First-principles data

According to DFT (r2SCAN), P at the O position in wurtzite BeO (net charge -1 e) has a distance from P to Be (the 3 nearest Be) of 1.91 Å, a stretching force constant between P and Be (the 3 nearest Be) of 15.0 eV/Å², a distance from P to Be (the 4th nearest Be) of 1.93 Å and a stretching force constant between P and Be (the 4th nearest Be) of 13.4 eV/Å².